Calculations on GdFeC2 (space group Amm2) with r2SCAN meta-GGA yield a 11 component of the elastic stiffness tensor in Voigt notation of 206 GPa, a 12 component of the elastic stiffness tensor in Voigt notation of 48.8 GPa, a 13 component of the elastic stiffness tensor in Voigt notation of 74.8 GPa, a 22 component of the elastic stiffness tensor in Voigt notation of 369 GPa, a 23 component of the elastic stiffness tensor in Voigt notation of 127 GPa and a 33 component of the elastic stiffness tensor in Voigt notation of 305 GPa.
With r2SCAN meta-GGA, we obtain for Cu3Pd3Ti2 (space group R32) a 11 component of the elastic stiffness tensor in Voigt notation of 230 GPa, a 12 component of the elastic stiffness tensor in Voigt notation of 122 GPa, a 13 component of the elastic stiffness tensor in Voigt notation of 166 GPa, a 33 component of the elastic stiffness tensor in Voigt notation of 188 GPa, a 44 component of the elastic stiffness tensor in Voigt notation of 73.9 GPa and a 14 component of the elastic stiffness tensor in Voigt notation of 38.6 GPa.
With r2SCAN meta-GGA, we obtain for MoO6Tm2 (space group C2/c) a 44 component of the elastic stiffness tensor in Voigt notation of 55.1 GPa, a 55 component of the elastic stiffness tensor in Voigt notation of 72.7 GPa, a 66 component of the elastic stiffness tensor in Voigt notation of 38.8 GPa, a 15 component of the elastic stiffness tensor in Voigt notation of 26.9 GPa, a 25 component of the elastic stiffness tensor in Voigt notation of 2.7 GPa and a 35 component of the elastic stiffness tensor in Voigt notation of 3.8 GPa.
With r2SCAN meta-GGA, we obtain for F6PdSr (space group R-3m) a 11 component of the elastic stiffness tensor in Voigt notation of 85.0 GPa, a 12 component of the elastic stiffness tensor in Voigt notation of 54.5 GPa, a 13 component of the elastic stiffness tensor in Voigt notation of 42.2 GPa, a 33 component of the elastic stiffness tensor in Voigt notation of 152 GPa, a 44 component of the elastic stiffness tensor in Voigt notation of 30.5 GPa and a 14 component of the elastic stiffness tensor in Voigt notation of -1.1 GPa.
Calculations on KO12P4Y (space group P21) with r2SCAN meta-GGA yield a 11 component of the elastic stiffness tensor in Voigt notation of 108 GPa, a 12 component of the elastic stiffness tensor in Voigt notation of 20.7 GPa, a 13 component of the elastic stiffness tensor in Voigt notation of 37.9 GPa, a 22 component of the elastic stiffness tensor in Voigt notation of 99.8 GPa, a 23 component of the elastic stiffness tensor in Voigt notation of 35.5 GPa and a 33 component of the elastic stiffness tensor in Voigt notation of 117 GPa.
With r2SCAN meta-GGA, we obtain for La5N5Y (space group C2/m) a 11 component of the elastic stiffness tensor in Voigt notation of 196 GPa, a 12 component of the elastic stiffness tensor in Voigt notation of 64.0 GPa, a 13 component of the elastic stiffness tensor in Voigt notation of 61.0 GPa, a 22 component of the elastic stiffness tensor in Voigt notation of 192 GPa, a 23 component of the elastic stiffness tensor in Voigt notation of 60.0 GPa and a 33 component of the elastic stiffness tensor in Voigt notation of 188 GPa.
Calculations on GaO2PS2 (space group C2) with r2SCAN meta-GGA yield a 11 component of the elastic stiffness tensor in Voigt notation of 50.0 GPa, a 12 component of the elastic stiffness tensor in Voigt notation of 34.0 GPa, a 13 component of the elastic stiffness tensor in Voigt notation of 7.8 GPa, a 22 component of the elastic stiffness tensor in Voigt notation of 66.4 GPa, a 23 component of the elastic stiffness tensor in Voigt notation of 20.6 GPa and a 33 component of the elastic stiffness tensor in Voigt notation of 59.9 GPa.
Calculations on MgTi2O5 (space group Cmcm) with r2SCAN meta-GGA yield a 11 component of the elastic stiffness tensor in Voigt notation of 206 GPa, a 12 component of the elastic stiffness tensor in Voigt notation of 72.7 GPa, a 13 component of the elastic stiffness tensor in Voigt notation of 101 GPa, a 22 component of the elastic stiffness tensor in Voigt notation of 151 GPa, a 23 component of the elastic stiffness tensor in Voigt notation of 43.4 GPa and a 33 component of the elastic stiffness tensor in Voigt notation of 161 GPa.